Computed values

Task: estimate the PET-OMAD-S (machine-learned potential) result for monoclinic RhSi in #14 (biaxially strained by -1.5% in the (100) plane, cell otherwise fixed).
Answer: energy relative to the unstrained cell 9.483 meV/atom and mean in-plane stress, positive in tension -8.141 GPa

Task: estimate the EAM (force field) result for Fe6PdNi in P4/mmm (-3% biaxial strain in the (001) plane) (remark: doubtful: it relaxed to a cell whose proportions differ from the given one's by over 8%).
Answer: energy relative to the unstrained cell 9.995 meV/atom and mean in-plane stress, positive in tension -4.131 GPa

Task: estimate the Stillinger-Weber (force field) result for orthorhombic Cd$_{4}$Te$_{5}$Zn in #44 (-4.5% biaxial strain parallel to (001)).
Answer: energy relative to the unstrained cell 28.85 meV/atom and mean in-plane stress, positive in tension -3.185 GPa

Task: estimate the PBE result for rhombohedral Cl$_{3}$CsGe (biaxially strained by +1.5% in the (0001) plane, cell otherwise fixed).
Answer: energy relative to the unstrained cell 0.566 meV/atom and mean in-plane stress, positive in tension 0.290 GPa

Task: estimate the MACE-MPA-0 (machine-learned potential) result for rhombohedral GaInS$_{3}$ in #148 ([0001] axis strained uniaxially by -0.75%).
Answer: energy relative to the unstrained cell 0.366 meV/atom and uniaxial stress, positive in tension -0.756 GPa

Task: estimate the SevenNet-l3i5 (machine-learned potential) result for hexagonal Al$_{3}$Co$_{2}$Sm in #191 (+1.5% biaxial strain parallel to (0001)).
Answer: energy relative to the unstrained cell 3.861 meV/atom and mean in-plane stress, positive in tension 2.473 GPa

Q: What does PBE give for wurtzite GaN in P63mc (-1.2% biaxial strain in the (11-20) plane)?
A: The energy relative to the unstrained cell is 3.958 meV/atom and the mean in-plane stress, positive in tension is -4.401 GPa.

Task: estimate the SevenNet-l3i5 (machine-learned potential) result for PbCdF4 in P4/mmm (+1.5% uniaxial strain along [110]).
Answer: energy relative to the unstrained cell 1.036 meV/atom and uniaxial stress, positive in tension 1.412 GPa

Task: estimate the SevenNet-0+D3(BJ) (machine-learned potential) result for Bi2Sb2S3Te3 in R3m (+3% biaxial strain in the (001) plane, other dimensions held).
Answer: energy relative to the unstrained cell 15.54 meV/atom and mean in-plane stress, positive in tension 2.724 GPa

Task: estimate the LDA result for In2Te5 in I4/m (+1.5% uniaxial strain along [001]).
Answer: energy relative to the unstrained cell 1.241 meV/atom and uniaxial stress, positive in tension 0.804 GPa

Q: What does PET-MAD-S 1.6 (machine-learned potential) give for a sheet of Sn2PtS4Se2 (+1.6% biaxial strain in its plane)?
A: The energy relative to the unstrained cell is 5.824 meV/atom and the mean in-plane stress, positive in tension is 1.436 N/m.

Q: What does MACE-MPA-0 (machine-learned potential) give for trigonal AlGa$_{2}$N$_{3}$ in #156 (-1% biaxial strain parallel to (0001))?
A: The energy relative to the unstrained cell is 2.898 meV/atom and the mean in-plane stress, positive in tension is -4.162 GPa.

Task: estimate the PET-OMat-S+D3(BJ) (machine-learned potential) result for hexagonal KPZn in #194 (biaxially strained by +2% in the (0001) plane, cell otherwise fixed).
Answer: energy relative to the unstrained cell 9.027 meV/atom and mean in-plane stress, positive in tension 2.873 GPa

Q: What does PBEsol give for cubic TeZn (biaxially strained by +2.25% in the (001) plane, cell otherwise fixed)?
A: The energy relative to the unstrained cell is 8.803 meV/atom and the mean in-plane stress, positive in tension is 2.253 GPa.

Task: estimate the Buckingham (force field) result for rutile O$_{2}$Ti ([001] axis strained uniaxially by -1.5%).
Answer: energy relative to the unstrained cell 2.645 meV/atom and uniaxial stress, positive in tension -5.593 GPa

Q: What does PBE give for monoclinic LuO$_{4}$Ta in #13 ([100] axis strained uniaxially by -0.75%)?
A: The energy relative to the unstrained cell is 0.343 meV/atom and the uniaxial stress, positive in tension is -1.133 GPa.

Q: What does PBE give for tetragonal HfO$_{3}$Sr (+4.5% biaxial strain parallel to (001)) (remark: doubtful)?
A: The energy relative to the unstrained cell is 47.18 meV/atom.

Task: estimate the PBEsol result for rhombohedral AlInN$_{4}$Sc$_{2}$ in #166 (-1.2% biaxial strain parallel to (0001)).
Answer: energy relative to the unstrained cell 5.106 meV/atom and mean in-plane stress, positive in tension -6.176 GPa

Q: What does SevenNet-0 (machine-learned potential) give for Ti2NbVS8 in Pmmm (+4.5% shear strain between [010] and [100])?
A: The energy relative to the unstrained cell is 4.559 meV/atom and the shear stress is 1.658 GPa.

Task: estimate the PW91 result for cubic Cl$_{6}$K$_{2}$Sn in #225 ([110] axis strained uniaxially by +2.4%).
Answer: energy relative to the unstrained cell 0.534 meV/atom and uniaxial stress, positive in tension 0.301 GPa

Q: What does rigid-ion Morse (force field) give for tetragonal O$_{6}$SnSr$_{2}$Ti in #87 ([100] axis strained uniaxially by +1.6%) (remark: doubtful: this method may have relaxed the cell to another structure than the given one)?
A: The energy relative to the unstrained cell is 2.403 meV/atom and the uniaxial stress, positive in tension is 3.733 GPa.

Q: What does PET-OMat-S (machine-learned potential) give for zincblende HgSe in #216 (+2.4% biaxial strain parallel to (001))?
A: The energy relative to the unstrained cell is 3.986 meV/atom and the mean in-plane stress, positive in tension is 0.875 GPa.

Task: estimate the PET-MAD-S 1.6 (machine-learned potential) result for CdZn3S2Te2 in Cmm2 (-1% biaxial strain in the (010) plane).
Answer: energy relative to the unstrained cell 1.487 meV/atom and mean in-plane stress, positive in tension -0.940 GPa

Q: What does SevenNet-0 (machine-learned potential) give for cubic BaO$_{6}$Ru$_{2}$Sr in #225 (-1.5% biaxial strain parallel to (001))?
A: The energy relative to the unstrained cell is 3.294 meV/atom and the mean in-plane stress, positive in tension is -2.781 GPa.

Q: What does SCAN give for monoclinic H$_{2}$KO$_{3}$PTe in #8 ([010] axis strained uniaxially by -1.2%)?
A: The energy relative to the unstrained cell is 0.366 meV/atom and the uniaxial stress, positive in tension is -0.529 GPa.

Q: What does r²SCAN give for CdAuP3 in C2/m (-3% biaxial strain in the (010) plane) (remark: doubtful: it includes the strain energy of another functional's geometry)?
A: The energy relative to the unstrained cell is 28.26 meV/atom.

Task: estimate the PBEsol result for tetragonal HfO$_{2}$ ([001] axis strained uniaxially by -1%).
Answer: energy relative to the unstrained cell 1.245 meV/atom and uniaxial stress, positive in tension -3.367 GPa

Task: estimate the GFN1-xTB (tight binding) result for orthorhombic Ge$_{4}$SiSn in #44 (+1% biaxial strain parallel to (001)).
Answer: energy relative to the unstrained cell 1.468 meV/atom and mean in-plane stress, positive in tension 0.921 GPa

Q: What does BLYP give for tetragonal GeS$_{2}$SiZr$_{2}$ in #115 (+1.6% biaxial strain parallel to (001))?
A: The energy relative to the unstrained cell is 6.197 meV/atom and the mean in-plane stress, positive in tension is 3.346 GPa.

Task: estimate the PBE+D3(BJ) result for rhombohedral In$_{4}$SSe$_{3}$ in #160 (biaxially strained by -2.4% in the (0001) plane, cell otherwise fixed) (remark: doubtful).
Answer: energy relative to the unstrained cell 9.644 meV/atom

Q: What does rigid-ion Morse (force field) give for monoclinic GeO$_{8}$Si$_{3}$ in #5 (+1.6% [010] uniaxial strain, lateral dimensions fixed)?
A: The energy relative to the unstrained cell is 0.510 meV/atom and the uniaxial stress, positive in tension is 0.715 GPa.

Task: estimate the MACE-MPA-0 (machine-learned potential) result for orthorhombic Cs$_{4}$FP in #31 (+1.5% biaxial strain parallel to (001)) (remark: doubtful: it relaxed to a cell whose proportions differ from the given one's by over 8%).
Answer: energy relative to the unstrained cell 2.205 meV/atom and mean in-plane stress, positive in tension 0.447 GPa